1. uncovered cubic TaN(100) in a distorted form, reaction Ru(chd)(CO)3 → Ru(chd)(CO)2* + CO* (Ru(chd)(CO)3 = tricarbonyl(1,3-cyclohexadiene)ruthenium), 1.54 nm² of surface per supercell: r²SCAN+rVV10 (remark: a structure isn't fully relaxed; the ideal slab's distortion is peculiar to this cell; the saddle may be that of another motion) Bader charge on the reacting Ta atom in the transition state 1.90 e, Bader charge on the reacting Ru atom in the transition state 0.66 e, Bader charge on the reacting C atom in the transition state 0.48 e